DFT results

S2SeZr(102) slab (#11), terminated by half a plane of S, with half a plane of S, Zr, half a plane of S, Se, Se, half a plane of S and Zr beneath, from the bulk band edges
functional: r2SCAN+rVV10
conduction band minimum below the vacuum level: 4.53 eV

Ba3CaPdO6 (R-3c), (10-11) surface, ending in Ba over O, from the bulk band edges
functional: DFT-HSE06
conduction band minimum below the vacuum level: 1.43 eV

diopside (CaMgO6Si2), (110)-oriented surface, terminated by O (out of SiO2), with SiO (out of SiO2) and O beneath, from the bulk band edges
functional: DFT-HSE06
conduction band minimum below the vacuum level: 2.38 eV

Bi2O6W(100) slab (#41), terminated by half a plane of O, with O beneath, from the bulk band edges
functional: DFT-HSE06
conduction band minimum below the vacuum level: 4.57 eV